First-principles data

Calculations on YGe₂NbO₈ (I4̄m2) with DFT-PBEsol yield a theoretical band gap of 3.0 eV.